[HISS] interstitial H atom close to the interface of amorphous SiO₂ with single-layer MoS₂, ML MoS₂, d = 0.4 Å from interface 1, coordinated by 1 O for q = +1 and by 1 S for q = -1 (remark: one site in one model; a metastable level in HSE06; the same calculation in HSE06 missed its lab check): transition level above valence band of monolayer MoS2 (0/-1) = 1.89 eV